When the first intermediate in the aqueous cleavage of the Si-N bond of Si(OH)3-NHSiH3 (a cluster model of silicon nitride) by F⁻ (2 further explicit waters, etchant at 1 mol/L, associative path; at this point: adduct) is calculated with B3LYP-D4/C-PCM, the distance between the central Si and the leaving N is 1.737 Å, the d(Si–F) of the new bond is 1.783 Å and the bond angle between the newly attached and departing groups is 88 deg.
When the product complex of the gas-phase ligand exchange Ti(N(CH3)2)2Cl2 + SiH2Cl2 → Ti(N(CH3)2)Cl3 + SiH2ClN(CH3)2 (singlet) is calculated with ωB97X-D3(BJ), the d(Si–N) for the bond formed by the reaction is 1.78 Å and the MBO(Si–N) for the bond formed during the reaction is 0.91.
When the product complex of the gas-phase ligand exchange SiH(N(CH3)2)3 + Al(CH3)3 → SiH(CH3)(N(CH3)2)2 + Al(N(CH3)2)(CH3)2 (singlet) is calculated with ωB97X-D3(BJ), the distance between the Si and N atoms whose bond is broken in the reaction is 3.16 Å, the Mayer bond order for the silicon–nitrogen bond that undergoes cleavage in the reaction is 0.05, the distance between the Al and C atoms whose bond is broken in the reaction is 3.59 Å, the Mayer bond order for the aluminum–carbon bond that undergoes cleavage in the reaction is 0.02, the d(Si–C) for the bond formed by the reaction is 1.85 Å and the MBO(Si–C) for the bond formed during the reaction is 1.20.
When the first TS of aqueous acid hydrolysis involving H3O⁺ that cleaves the Si-N bond of the silicon nitride model cluster SiF3-N(SiH3)2 (2 further explicit waters, etchant at 1 mol/L, associative path; at this point: Si-O forms) is calculated with B3LYP-D4/C-PCM, the distance between the central Si and the leaving N is 1.684 Å, the magnitude of the imaginary vibrational frequency is 71 cm^-1, the internuclear distance of the nascent Si–O bond is 2.480 Å and the angle between the forming bond and the leaving-group bond is 82 deg.
When the sixth transition state in the aqueous cleavage of the Si-N bond of Si(NHSiH3)(NH2)2-NHSiH3 (a cluster model of silicon nitride) by two HF (3 further explicit waters, etchant at 1 mol/L, its parts already together, associative path; at this point: Si-N breaks) is calculated with B3LYP-D4/C-PCM, the distance between the central Si and the leaving N is 2.487 Å and the magnitude of the imaginary vibrational frequency is 108 cm^-1.
We ran B3LYP-D4/C-PCM on INT2 for Si–N bond cleavage in Si(CH3)2(NH2)-NHSiH3 (SiCN cluster model) by aqueous H2F3⁻ (3 further explicit waters, etchant at 1 mol/L, associative path; at this point: adduct) and found that its distance between the central Si and the leaving N is 1.862 Å, its d(Si–F) of the new bond is 1.746 Å and its bond angle between the newly attached and departing groups is 87 deg.
When INT2 for Si–N bond cleavage in SiF3-NHSi(CH3)3 (SiCN cluster model) by aqueous HF2⁻ (3 further explicit waters, etchant at 1 mol/L, associative path; at this point: adduct) is calculated with B3LYP-D4/C-PCM, the distance between the central Si and the leaving N is 1.809 Å.
When the fourth intermediate in the aqueous cleavage of the Si-N bond of SiF3-NHSiH3 (a cluster model of silicon nitride) by F⁻ (6 further explicit waters, etchant at 1 mol/L, associative path; at this point: adduct) is calculated with B3LYP-D4/C-PCM, the distance between the central Si and the leaving N is 1.992 Å, the d(Si–O) of the new bond is 1.746 Å and the bond angle between the newly attached and departing groups is 89 deg.
When the fifth transition state in the aqueous cleavage of the Si-N bond of Si(NH2)2(OH)-N(SiH3)2 (a cluster model of silicon nitride) by HF2⁻ with NH4⁺ (3 further explicit waters, etchant at 1 mol/L, its parts already together, associative path; at this point: H transfer) is calculated with B3LYP-D4/C-PCM, the distance between the central Si and the leaving N is 1.946 Å and the magnitude of the imaginary vibrational frequency is 1176 cm^-1.
We ran B3LYP-D4/C-PCM on the intermediate in the aqueous cleavage of the Si-N bond of Si(OH)3-NHSiH3 (a cluster model of silicon nitride) by water (2 further explicit waters, in pure water, associative path; at this point: adduct) and found that its distance between the central Si and the leaving N is 2.031 Å.
When the first intermediate in the aqueous cleavage of the Si-N bond of Si(NHSiH3)(OH)2-NHSiH3 (a cluster model of silicon nitride) by HF2⁻ with NH4⁺ (3 further explicit waters, etchant at 1 mol/L, its parts already together, associative path; at this point: adduct) is calculated with B3LYP-D4/C-PCM, the distance between the central Si and the leaving N is 1.762 Å, the d(Si–F) of the new bond is 1.798 Å and the bond angle between the newly attached and departing groups is 87 deg.
We ran B3LYP-D4/C-PCM on the fifth transition state in the aqueous cleavage of the Si-N bond of Si(CH3)(NH2)2-NHSiH3 (a cluster model of SiCN) by H2F3⁻ (3 further explicit waters, etchant at 1 mol/L, associative path; at this point: H transfer) and found that its distance between the central Si and the leaving N is 2.033 Å and its magnitude of the imaginary vibrational frequency is 968 cm^-1.
We ran B3LYP-D4/C-PCM on the fourth transition state in the aqueous cleavage of the Si-N bond of SiF3-NHCH3 (a cluster model of SiCN) by water (helped by H3PO4) (3 further explicit waters, etchant at 1 mol/L, associative path; at this point: Si-O breaks and H transfer) and found that its distance between the central Si and the leaving N is 1.926 Å and its magnitude of the imaginary vibrational frequency is 57 cm^-1.
We ran B3LYP-D4/C-PCM on the first transition state for cleavage of the Si-N bond in the silicon nitride cluster model Si(NHSiH3)2(NH2)-NHSiH3 by aqueous H2F3⁻ (3 further explicit waters, etchant at 1 mol/L, associative path; at this point: Si-F forms) and found that its distance between the central Si and the leaving N is 1.741 Å, its magnitude of the imaginary vibrational frequency is 79 cm^-1, its internuclear distance of the nascent Si–F bond is 2.395 Å and its angle between the forming bond and the leaving-group bond is 177 deg.
When the second intermediate in the aqueous cleavage of the Si-N bond of Si(SiH3)2(NH2)-NHSiH3 (a cluster model of silicon-rich nitride) by H3PO4 (3 further explicit waters, etchant at 1 mol/L, associative path; at this point: adduct) is calculated with B3LYP-D4/C-PCM, the distance between the central Si and the leaving N is 2.079 Å, the d(Si–O) of the new bond is 1.678 Å and the bond angle between the newly attached and departing groups is 85 deg.
We ran B3LYP-D4/C-PCM on the first transition state in the aqueous cleavage of the Si-N bond of Si(NH2)3-NH2 (a cluster model of silicon nitride) by HF2⁻ (2 further explicit waters, etchant at 1 mol/L, associative path; at this point: Si-F forms) and found that its distance between the central Si and the leaving N is 1.706 Å, its magnitude of the imaginary vibrational frequency is 152 cm^-1, its internuclear distance of the nascent Si–F bond is 2.299 Å and its angle between the forming bond and the leaving-group bond is 80 deg.